Calculations on a neutral Au vacancy (5-fold site) in Ba2Au3Sn4Ge (P-4m2) (30-atom cell, from the pure elements) with HSE06 (remark: doubtful: it includes the strain energy of another functional's geometry) yield a defect formation energy of 1.5 eV.

Calculations on a neutral selenium-on-nickel antisite (6-fold site) in PdNi₅Se₈ (No. 119) (relative to the pure elements, supercell of 28 atoms) with SevenNet-0 (machine-learned potential) yield a defect formation energy of 2.0 eV.

With PBEsol, we obtain for a neutral native lanthanum interstitial in La₄Rh₃ (No. 220) (28-atom supercell, Rh-rich conditions) a defect formation energy of 3.0 eV.

With PBEsol, we obtain for the neutral aluminum vacancy (site 3 of 3) in IrRh₄Al₅ (No. 123) (relative to the pure elements, supercell of 40 atoms) a defect formation energy of 2.5 eV.

Calculations on a neutral Se-on-S antisite in La4IrSe2S (P2/m) (32-atom cell, from the pure elements) with BLYP (remark: doubtful: it includes the strain energy of another functional's geometry) yield a defect formation energy of 0.6 eV.

With PBEsol, we obtain for a neutral silicon-on-rhodium antisite in TiRh₂Si (No. 139) (relative to the pure elements, supercell of 32 atoms) a defect formation energy of 2.1 eV.

With PBEsol, we obtain for a neutral In vacancy in LiCuIn2Se4 (I-42m) (32-atom cell, from the pure elements) (remark: doubtful) a defect formation energy of 3.5 eV.

With r2SCAN-L, we obtain for a neutral antimony-on-aluminum antisite in Zr₅AlSb₃ (No. 193) (relative to the pure elements, supercell of 36 atoms) (remark: doubtful: it includes the strain energy of another functional's geometry) a defect formation energy of 0.1 eV.